Simulation summary

Sc3Se4 [Cmmm] was studied in r2SCAN+rVV10, where its modulus of rigidity equals 48 GPa and its Young's modulus E equals 116 GPa.

Within r2SCAN meta-GGA, Sn4In17Mg4Y5N30 [P3] is found to have a modulus of rigidity of 57 GPa and a Young's modulus E of 149 GPa.